Simulation summary

ligand-exchange pathway from MoOCl3 + SiH(CH3)3 to MoH(O)Cl2 + SiCl(CH3)3 in the gas phase | transition-state theory with Eckart tunneling on PW6B95-D3(BJ)//ωB97X-D3(BJ) (remark: not checked against measurements) | log10 of the high-pressure-limit rate constant (cm³ molecule⁻¹ s⁻¹) at 100 °C -18.7 | log10 of the high-pressure-limit rate constant (cm³ molecule⁻¹ s⁻¹) at 200 °C -18.0 | log10 of the high-pressure-limit rate constant (cm³ molecule⁻¹ s⁻¹) at 300 °C -17.6 | log10 of the high-pressure-limit rate constant (cm³ molecule⁻¹ s⁻¹) at 400 °C -17.3
reaction of MoOF4 with SiH4 to form MoO(SiH3)F3 and HF in the gas phase | transition-state theory with Eckart tunneling on PBE0-D3(BJ)//ωB97X-D3(BJ) (ωB97X-V for some structures) (remark: not checked against measurements) | log10 of the high-pressure-limit rate constant (cm³ molecule⁻¹ s⁻¹) at 100 °C -36.3 | log10 of the high-pressure-limit rate constant (cm³ molecule⁻¹ s⁻¹) at 200 °C -31.4 | log10 of the high-pressure-limit rate constant (cm³ molecule⁻¹ s⁻¹) at 300 °C -28.0 | log10 of the high-pressure-limit rate constant (cm³ molecule⁻¹ s⁻¹) at 400 °C -25.6
reaction of NbF5 with H2O2 to form Nb(OOH)F4 and HF in the gas phase | transition-state theory with Eckart tunneling on ωB97M-V//ωB97X-D3(BJ) (remark: this method missed its lab check on rates) | log10 of the high-pressure-limit rate constant (cm³ molecule⁻¹ s⁻¹) at 100 °C -17.1 | log10 of the high-pressure-limit rate constant (cm³ molecule⁻¹ s⁻¹) at 200 °C -16.4 | log10 of the high-pressure-limit rate constant (cm³ molecule⁻¹ s⁻¹) at 300 °C -15.9 | log10 of the high-pressure-limit rate constant (cm³ molecule⁻¹ s⁻¹) at 400 °C -15.5
gas-phase reaction Si(CH3)2(N(CH3)2)2 + Si(OH)(OSiH3)3 → Si(OH)(CH3)2(N(CH3)2) + Si(OSiH3)3(N(CH3)2), second reactant: a molecular model of a lone silanol; surface modeled: silica | transition-state theory with Eckart tunneling on r2SCAN-D4//ωB97X-D3(BJ) (remark: not checked against measurements) | log10 of the high-pressure-limit rate constant (cm³ molecule⁻¹ s⁻¹) at 100 °C -31.0 | log10 of the high-pressure-limit rate constant (cm³ molecule⁻¹ s⁻¹) at 200 °C -28.6 | log10 of the high-pressure-limit rate constant (cm³ molecule⁻¹ s⁻¹) at 300 °C -26.9 | log10 of the high-pressure-limit rate constant (cm³ molecule⁻¹ s⁻¹) at 400 °C -25.6
formation of IrH2Cl(CO)3 from IrCl(CO)3 and H2 by gas-phase oxidative addition | transition-state theory with Eckart tunneling on PBE0-D3(BJ)//ωB97X-D3(BJ) (remark: the same calculation in ωB97M-V missed its lab check on rates; may be far slower at low pressure) | log10 of the high-pressure-limit rate constant (cm³ molecule⁻¹ s⁻¹) at 100 °C -18.5 | log10 of the high-pressure-limit rate constant (cm³ molecule⁻¹ s⁻¹) at 200 °C -17.0 | log10 of the high-pressure-limit rate constant (cm³ molecule⁻¹ s⁻¹) at 300 °C -16.1 | log10 of the high-pressure-limit rate constant (cm³ molecule⁻¹ s⁻¹) at 400 °C -15.4
vapor-phase SiF2 insertion into a bond of WF6 producing W(SiF3)F5 | transition-state theory with Eckart tunneling on ωB97M-V//ωB97X-D3(BJ) (ωB97X-V for some structures) (remark: this method missed its lab check on rates; may be far slower at low pressure) | log10 of the high-pressure-limit rate constant (cm³ molecule⁻¹ s⁻¹) at 100 °C -22.1 | log10 of the high-pressure-limit rate constant (cm³ molecule⁻¹ s⁻¹) at 200 °C -20.3 | log10 of the high-pressure-limit rate constant (cm³ molecule⁻¹ s⁻¹) at 300 °C -19.2 | log10 of the high-pressure-limit rate constant (cm³ molecule⁻¹ s⁻¹) at 400 °C -18.4
gas-phase protolysis Pt(MeCp)(CH3)3 + CH3OH → Pt(CH3O)(MeCp)(CH3)2 + CH4 | transition-state theory with Eckart tunneling on r2SCAN-D4//ωB97X-D3(BJ) (remark: the same calculation in ωB97M-V missed its lab check on rates) | log10 of the high-pressure-limit rate constant (cm³ molecule⁻¹ s⁻¹) at 100 °C -34.9 | log10 of the high-pressure-limit rate constant (cm³ molecule⁻¹ s⁻¹) at 200 °C -30.7 | log10 of the high-pressure-limit rate constant (cm³ molecule⁻¹ s⁻¹) at 300 °C -28.0 | log10 of the high-pressure-limit rate constant (cm³ molecule⁻¹ s⁻¹) at 400 °C -26.0
the gas-phase protolysis Ni(CH2CHCH2)2 + N2H4 → Ni(CH2CHCH2)(NH2NH) + CH3CHCH2 | transition-state theory with Eckart tunneling on ωB97M-V//ωB97X-D3(BJ) (remark: this method missed its lab check on rates) | log10 of the high-pressure-limit rate constant (cm³ molecule⁻¹ s⁻¹) at 100 °C -23.8 | log10 of the high-pressure-limit rate constant (cm³ molecule⁻¹ s⁻¹) at 200 °C -21.8 | log10 of the high-pressure-limit rate constant (cm³ molecule⁻¹ s⁻¹) at 300 °C -20.4 | log10 of the high-pressure-limit rate constant (cm³ molecule⁻¹ s⁻¹) at 400 °C -19.4